DFT results

ωB97M-V//ωB97X-D3(BJ) run on gas-phase silylation reaction RhH(CO)4 + SiH4 → Rh(SiH3)(CO)4 + H2 finished: ratio of the Eckart tunneling-corrected to the uncorrected rate constant for the highest TS at 100 °C = 3.6, ratio of the Eckart tunneling-corrected to the uncorrected rate constant for the highest TS at 200 °C = 2.1, ratio of the Eckart tunneling-corrected to the uncorrected rate constant for the highest TS at 300 °C = 1.6, ratio of the Eckart tunneling-corrected to the uncorrected rate constant for the highest TS at 400 °C = 1.4
ωB97M-V//ωB97X-D3(BJ) run on gas-phase abstraction Ru(EtCp)(dmpd) + CH3 → Ru(CH3C(CH2)CHC(CH2)CH2)(EtCp) + CH4, dmpd: 2,4-dimethylpentadienyl finished: ratio of the Eckart tunneling-corrected to the uncorrected rate constant for the highest TS at 100 °C = 9.8, ratio of the Eckart tunneling-corrected to the uncorrected rate constant for the highest TS at 200 °C = 3.7, ratio of the Eckart tunneling-corrected to the uncorrected rate constant for the highest TS at 300 °C = 2.4, ratio of the Eckart tunneling-corrected to the uncorrected rate constant for the highest TS at 400 °C = 1.9
ωB97M-V//ωB97X-D3(BJ) run on gas-phase reaction HfCp2Cl2 + Si(OH)(NH2)3 → Hf(OSi(NH2)3)Cp2Cl + HCl, second reactant: a molecular model of a silanol on nitride; surface modeled: silicon nitride finished: ratio of the Eckart tunneling-corrected to the uncorrected rate constant for the highest TS at 100 °C = 1, ratio of the Eckart tunneling-corrected to the uncorrected rate constant for the highest TS at 200 °C = 1, ratio of the Eckart tunneling-corrected to the uncorrected rate constant for the highest TS at 300 °C = 1, ratio of the Eckart tunneling-corrected to the uncorrected rate constant for the highest TS at 400 °C = 1
ωB97M-V//ωB97X-D3(BJ) run on gas-phase reaction HF + Si(OH)3(Si(OH)3) → SiH(OH)3 + SiF(OH)3, second reactant: a molecular model of an oxygen vacancy, which is an Si-Si bond; surface modeled: silica finished: ratio of the Eckart tunneling-corrected to the uncorrected rate constant for the highest TS at 100 °C = 2.2, ratio of the Eckart tunneling-corrected to the uncorrected rate constant for the highest TS at 200 °C = 1.6, ratio of the Eckart tunneling-corrected to the uncorrected rate constant for the highest TS at 300 °C = 1.4, ratio of the Eckart tunneling-corrected to the uncorrected rate constant for the highest TS at 400 °C = 1.3
ωB97M-V//ωB97X-D3(BJ) run on ligand-exchange pathway from BBr3 + Al(CH3)3 to BBr2CH3 + Al(CH3)2Br in the gas phase finished: ratio of the Eckart tunneling-corrected to the uncorrected rate constant for the highest TS at 100 °C = 1, ratio of the Eckart tunneling-corrected to the uncorrected rate constant for the highest TS at 200 °C = 1, ratio of the Eckart tunneling-corrected to the uncorrected rate constant for the highest TS at 300 °C = 1, ratio of the Eckart tunneling-corrected to the uncorrected rate constant for the highest TS at 400 °C = 1
ωB97M-V//ωB97X-D3(BJ) run on the gas-phase protolysis Ir(EtCp)(cod) + N2H4 → Ir(NH2NH)(cod) + EtCpH, EtCpH: 1-ethylcyclopentadiene, cod: 1,5-cyclooctadiene finished: ratio of the Eckart tunneling-corrected to the uncorrected rate constant for the highest TS at 100 °C = 1, ratio of the Eckart tunneling-corrected to the uncorrected rate constant for the highest TS at 200 °C = 1, ratio of the Eckart tunneling-corrected to the uncorrected rate constant for the highest TS at 300 °C = 1, ratio of the Eckart tunneling-corrected to the uncorrected rate constant for the highest TS at 400 °C = 1
ωB97M-V//ωB97X-D3(BJ) run on ligand-exchange pathway from AlH(CH3)2 + SiH2Cl2 to AlH2(CH3) + SiHCl2CH3 in the gas phase finished: ratio of the Eckart tunneling-corrected to the uncorrected rate constant for the highest TS at 100 °C = 1, ratio of the Eckart tunneling-corrected to the uncorrected rate constant for the highest TS at 200 °C = 1, ratio of the Eckart tunneling-corrected to the uncorrected rate constant for the highest TS at 300 °C = 1, ratio of the Eckart tunneling-corrected to the uncorrected rate constant for the highest TS at 400 °C = 1
ωB97M-V//ωB97X-D3(BJ) run on gas-phase reaction Hf(MeCp)2(CH3)2 + cyclo[NHSiH2NHSiH2] → Hf(cyclo[NSiH2NHSiH2])(MeCp)2(CH3) + CH4, second reactant: a molecular model of a silazane ring of two Si; surface modeled: silicon nitride finished: ratio of the Eckart tunneling-corrected to the uncorrected rate constant for the highest TS at 100 °C = 2.5, ratio of the Eckart tunneling-corrected to the uncorrected rate constant for the highest TS at 200 °C = 1.7, ratio of the Eckart tunneling-corrected to the uncorrected rate constant for the highest TS at 300 °C = 1.4, ratio of the Eckart tunneling-corrected to the uncorrected rate constant for the highest TS at 400 °C = 1.3
ωB97M-V//ωB97X-D3(BJ) run on abstraction reaction GeCl4 + SiCl3 → GeCl3 + SiCl4 in the gas phase finished: ratio of the Eckart tunneling-corrected to the uncorrected rate constant for the highest TS at 100 °C = 1.1, ratio of the Eckart tunneling-corrected to the uncorrected rate constant for the highest TS at 200 °C = 1.1, ratio of the Eckart tunneling-corrected to the uncorrected rate constant for the highest TS at 300 °C = 1, ratio of the Eckart tunneling-corrected to the uncorrected rate constant for the highest TS at 400 °C = 1
ωB97M-V//ωB97X-D3(BJ) run on gas-phase protolysis Rh(Me-amd)(CO)2 + HCOOH → Rh(HCOO)(CO)2 + HMe-amd, HMe-amd: N,N'-dimethylacetamidine, Me-amd: N,N'-dimethylacetamidinate finished: ratio of the Eckart tunneling-corrected to the uncorrected rate constant for the highest TS at 100 °C = 1, ratio of the Eckart tunneling-corrected to the uncorrected rate constant for the highest TS at 200 °C = 1, ratio of the Eckart tunneling-corrected to the uncorrected rate constant for the highest TS at 300 °C = 1, ratio of the Eckart tunneling-corrected to the uncorrected rate constant for the highest TS at 400 °C = 1
ωB97M-V//ωB97X-D3(BJ) run on oxidative addition reaction Ru(CO)4 + HCl → RuHCl(CO)4 in the gas phase finished: ratio of the Eckart tunneling-corrected to the uncorrected rate constant for the highest TS at 100 °C = 1, ratio of the Eckart tunneling-corrected to the uncorrected rate constant for the highest TS at 200 °C = 1, ratio of the Eckart tunneling-corrected to the uncorrected rate constant for the highest TS at 300 °C = 1, ratio of the Eckart tunneling-corrected to the uncorrected rate constant for the highest TS at 400 °C = 1
ωB97M-V//ωB97X-D3(BJ) run on abstraction reaction NbF5 + SiH3 → NbF4 + SiH3F in the gas phase finished: ratio of the Eckart tunneling-corrected to the uncorrected rate constant for the highest TS at 100 °C = 1, ratio of the Eckart tunneling-corrected to the uncorrected rate constant for the highest TS at 200 °C = 1, ratio of the Eckart tunneling-corrected to the uncorrected rate constant for the highest TS at 300 °C = 1, ratio of the Eckart tunneling-corrected to the uncorrected rate constant for the highest TS at 400 °C = 1
ωB97M-V//ωB97X-D3(BJ) run on gas-phase reaction CH3CH2SH + Si(OH)3(Si(OH)3) → SiH(OH)3 + Si(OH)3(SCH2CH3), second reactant: a molecular model of an oxygen vacancy, which is an Si-Si bond; surface modeled: silica finished: ratio of the Eckart tunneling-corrected to the uncorrected rate constant for the highest TS at 100 °C = 1.1, ratio of the Eckart tunneling-corrected to the uncorrected rate constant for the highest TS at 200 °C = 1, ratio of the Eckart tunneling-corrected to the uncorrected rate constant for the highest TS at 300 °C = 1, ratio of the Eckart tunneling-corrected to the uncorrected rate constant for the highest TS at 400 °C = 1
ωB97M-V//ωB97X-D3(BJ) run on gas-phase ligand-exchange route leading from MoO2Cl2 + SiH3N(CH3)2 to MoO2(N(CH3)2)Cl + SiH3Cl finished: ratio of the Eckart tunneling-corrected to the uncorrected rate constant for the highest TS at 100 °C = 1, ratio of the Eckart tunneling-corrected to the uncorrected rate constant for the highest TS at 200 °C = 1, ratio of the Eckart tunneling-corrected to the uncorrected rate constant for the highest TS at 300 °C = 1, ratio of the Eckart tunneling-corrected to the uncorrected rate constant for the highest TS at 400 °C = 1
ωB97M-V//ωB97X-D3(BJ) run on the gas-phase abstraction MoOCl4 + CH3 → MoOCl3 + CH3Cl finished: ratio of the Eckart tunneling-corrected to the uncorrected rate constant for the highest TS at 100 °C = 1, ratio of the Eckart tunneling-corrected to the uncorrected rate constant for the highest TS at 200 °C = 1, ratio of the Eckart tunneling-corrected to the uncorrected rate constant for the highest TS at 300 °C = 1, ratio of the Eckart tunneling-corrected to the uncorrected rate constant for the highest TS at 400 °C = 1
ωB97M-V//ωB97X-D3(BJ) run on the gas-phase abstraction HfF4 + CH3 → HfF3 + CH3F finished: ratio of the Eckart tunneling-corrected to the uncorrected rate constant for the highest TS at 100 °C = 2, ratio of the Eckart tunneling-corrected to the uncorrected rate constant for the highest TS at 200 °C = 1.5, ratio of the Eckart tunneling-corrected to the uncorrected rate constant for the highest TS at 300 °C = 1.3, ratio of the Eckart tunneling-corrected to the uncorrected rate constant for the highest TS at 400 °C = 1.2
ωB97M-V//ωB97X-D3(BJ) run on gas-phase reaction MoOCl4 + Si(NH2)(OSiH3)3 → MoO(NHSi(OSiH3)3)Cl3 + HCl, second reactant: a molecular model of an amino group on oxide; surface modeled: silicon oxynitride finished: ratio of the Eckart tunneling-corrected to the uncorrected rate constant for the highest TS at 100 °C = 1.2, ratio of the Eckart tunneling-corrected to the uncorrected rate constant for the highest TS at 200 °C = 1.1, ratio of the Eckart tunneling-corrected to the uncorrected rate constant for the highest TS at 300 °C = 1.1, ratio of the Eckart tunneling-corrected to the uncorrected rate constant for the highest TS at 400 °C = 1.1
ωB97M-V//ωB97X-D3(BJ) run on the gas-phase protolysis Ir(EtCp)(cod) + HI → Ir(cod)I + EtCpH, EtCpH: 1-ethylcyclopentadiene, cod: 1,5-cyclooctadiene finished: ratio of the Eckart tunneling-corrected to the uncorrected rate constant for the highest TS at 100 °C = 1, ratio of the Eckart tunneling-corrected to the uncorrected rate constant for the highest TS at 200 °C = 1, ratio of the Eckart tunneling-corrected to the uncorrected rate constant for the highest TS at 300 °C = 1, ratio of the Eckart tunneling-corrected to the uncorrected rate constant for the highest TS at 400 °C = 1
ωB97M-V//ωB97X-D3(BJ) run on gas-phase ligand exchange Ni(CH2CHCH2)Cp + AlH3 → NiH(CH2CHCH2) + AlH2Cp finished: ratio of the Eckart tunneling-corrected to the uncorrected rate constant for the highest TS at 100 °C = 1, ratio of the Eckart tunneling-corrected to the uncorrected rate constant for the highest TS at 200 °C = 1, ratio of the Eckart tunneling-corrected to the uncorrected rate constant for the highest TS at 300 °C = 1, ratio of the Eckart tunneling-corrected to the uncorrected rate constant for the highest TS at 400 °C = 1
ωB97M-V//ωB97X-D3(BJ) run on gas-phase ligand exchange Mo(CH2CHCH2)Cp(CO)2 + Si2H6 → MoHCp(CO)2 + CH2CHCH2SiH2SiH3 finished: ratio of the Eckart tunneling-corrected to the uncorrected rate constant for the highest TS at 100 °C = 1.1, ratio of the Eckart tunneling-corrected to the uncorrected rate constant for the highest TS at 200 °C = 1, ratio of the Eckart tunneling-corrected to the uncorrected rate constant for the highest TS at 300 °C = 1, ratio of the Eckart tunneling-corrected to the uncorrected rate constant for the highest TS at 400 °C = 1
ωB97M-V//ωB97X-D3(BJ) run on gas-phase reaction Ni(dmap)2 + H → Ni(CH3N(CH3)CH2CH(CH2)O)(dmap) + H2, dmap: 1-dimethylamino-2-propoxide (remark: spin-contaminated) finished: ratio of the Eckart tunneling-corrected to the uncorrected rate constant for the highest TS at 100 °C = 3.2, ratio of the Eckart tunneling-corrected to the uncorrected rate constant for the highest TS at 200 °C = 2, ratio of the Eckart tunneling-corrected to the uncorrected rate constant for the highest TS at 300 °C = 1.6, ratio of the Eckart tunneling-corrected to the uncorrected rate constant for the highest TS at 400 °C = 1.4
ωB97M-V//ωB97X-D3(BJ) run on abstraction HfI4(g) + H(g) → HfI3(g) + HI(g) finished: ratio of the Eckart tunneling-corrected to the uncorrected rate constant for the highest TS at 100 °C = 1, ratio of the Eckart tunneling-corrected to the uncorrected rate constant for the highest TS at 200 °C = 1, ratio of the Eckart tunneling-corrected to the uncorrected rate constant for the highest TS at 300 °C = 1, ratio of the Eckart tunneling-corrected to the uncorrected rate constant for the highest TS at 400 °C = 1
ωB97M-V//ωB97X-D3(BJ) run on gas-phase ligand exchange Cu(iPr-amd) + Al(CH3)2Cl → CuCl + Al(iPr-amd)(CH3)2, iPr-amd: N,N'-diisopropylacetamidinate finished: ratio of the Eckart tunneling-corrected to the uncorrected rate constant for the highest TS at 100 °C = 1, ratio of the Eckart tunneling-corrected to the uncorrected rate constant for the highest TS at 200 °C = 1, ratio of the Eckart tunneling-corrected to the uncorrected rate constant for the highest TS at 300 °C = 1, ratio of the Eckart tunneling-corrected to the uncorrected rate constant for the highest TS at 400 °C = 1
ωB97M-V//ωB97X-D3(BJ) run on vapor-phase SiHCl insertion into a bond of SiH(CH3)3 producing CH3Si(CH3)2SiH2Cl finished: ratio of the Eckart tunneling-corrected to the uncorrected rate constant for the highest TS at 100 °C = 1, ratio of the Eckart tunneling-corrected to the uncorrected rate constant for the highest TS at 200 °C = 1, ratio of the Eckart tunneling-corrected to the uncorrected rate constant for the highest TS at 300 °C = 1, ratio of the Eckart tunneling-corrected to the uncorrected rate constant for the highest TS at 400 °C = 1
ωB97M-V//ωB97X-D3(BJ) run on the gas-phase abstraction Ni(acac)2 + H → Ni(CH3C(O)CHC(CH2)O)(acac) + H2, acac: acetylacetonate finished: ratio of the Eckart tunneling-corrected to the uncorrected rate constant for the highest TS at 100 °C = 4.7, ratio of the Eckart tunneling-corrected to the uncorrected rate constant for the highest TS at 200 °C = 2.6, ratio of the Eckart tunneling-corrected to the uncorrected rate constant for the highest TS at 300 °C = 1.9, ratio of the Eckart tunneling-corrected to the uncorrected rate constant for the highest TS at 400 °C = 1.6
ωB97M-V//ωB97X-D3(BJ) run on the gas-phase protolysis TiBr4 + N2H4 → Ti(NH2NH)Br3 + HBr finished: ratio of the Eckart tunneling-corrected to the uncorrected rate constant for the highest TS at 100 °C = 1, ratio of the Eckart tunneling-corrected to the uncorrected rate constant for the highest TS at 200 °C = 1, ratio of the Eckart tunneling-corrected to the uncorrected rate constant for the highest TS at 300 °C = 1, ratio of the Eckart tunneling-corrected to the uncorrected rate constant for the highest TS at 400 °C = 1
ωB97M-V//ωB97X-D3(BJ) run on gas-phase reaction Ru(chd)(CO)2 + HOSiH2OSiH2OH → RuH(OSiH2OSiH2OH)(chd)(CO)2, second reactant: a molecular model of a pair of neighbouring silanols; surface modeled: silica; chd: 1,3-cyclohexadiene finished: ratio of the Eckart tunneling-corrected to the uncorrected rate constant for the highest TS at 100 °C = 3, ratio of the Eckart tunneling-corrected to the uncorrected rate constant for the highest TS at 200 °C = 1.9, ratio of the Eckart tunneling-corrected to the uncorrected rate constant for the highest TS at 300 °C = 1.5, ratio of the Eckart tunneling-corrected to the uncorrected rate constant for the highest TS at 400 °C = 1.4
ωB97M-V//ωB97X-D3(BJ) run on gas-phase reaction HfI4 + Si(OH)2(OSiH3)2 → Hf(OSi(OH)(OSiH3)2)I3 + HI, second reactant: a molecular model of a geminal silanol; surface modeled: silica (remark: another of the model's groups binds in the highest saddle, which may lie too low) finished: ratio of the Eckart tunneling-corrected to the uncorrected rate constant for the highest TS at 100 °C = 1, ratio of the Eckart tunneling-corrected to the uncorrected rate constant for the highest TS at 200 °C = 1, ratio of the Eckart tunneling-corrected to the uncorrected rate constant for the highest TS at 300 °C = 1, ratio of the Eckart tunneling-corrected to the uncorrected rate constant for the highest TS at 400 °C = 1
ωB97M-V//ωB97X-D3(BJ) run on gas-phase silylation TiCpCl3 + SiH4 → Ti(SiH3)CpCl2 + HCl finished: ratio of the Eckart tunneling-corrected to the uncorrected rate constant for the highest TS at 100 °C = 1.1, ratio of the Eckart tunneling-corrected to the uncorrected rate constant for the highest TS at 200 °C = 1.1, ratio of the Eckart tunneling-corrected to the uncorrected rate constant for the highest TS at 300 °C = 1, ratio of the Eckart tunneling-corrected to the uncorrected rate constant for the highest TS at 400 °C = 1
ωB97M-V//ωB97X-D3(BJ) run on gas-phase protolysis WH2Cp2 + HCl → WHCp2Cl + H2 finished: ratio of the Eckart tunneling-corrected to the uncorrected rate constant for the highest TS at 100 °C = 1.3, ratio of the Eckart tunneling-corrected to the uncorrected rate constant for the highest TS at 200 °C = 1.2, ratio of the Eckart tunneling-corrected to the uncorrected rate constant for the highest TS at 300 °C = 1.1, ratio of the Eckart tunneling-corrected to the uncorrected rate constant for the highest TS at 400 °C = 1.1
ωB97M-V//ωB97X-D3(BJ) run on ligand-exchange pathway from SiCl4 + Al(CH3)3 to SiCl3CH3 + Al(CH3)2Cl in the gas phase finished: ratio of the Eckart tunneling-corrected to the uncorrected rate constant for the highest TS at 100 °C = 1, ratio of the Eckart tunneling-corrected to the uncorrected rate constant for the highest TS at 200 °C = 1, ratio of the Eckart tunneling-corrected to the uncorrected rate constant for the highest TS at 300 °C = 1, ratio of the Eckart tunneling-corrected to the uncorrected rate constant for the highest TS at 400 °C = 1
ωB97M-V//ωB97X-D3(BJ) run on oxidative addition reaction PtCl2(CO)2 + HCl → PtHCl3(CO)2 in the gas phase finished: ratio of the Eckart tunneling-corrected to the uncorrected rate constant for the highest TS at 100 °C = 1.7, ratio of the Eckart tunneling-corrected to the uncorrected rate constant for the highest TS at 200 °C = 1.4, ratio of the Eckart tunneling-corrected to the uncorrected rate constant for the highest TS at 300 °C = 1.2, ratio of the Eckart tunneling-corrected to the uncorrected rate constant for the highest TS at 400 °C = 1.2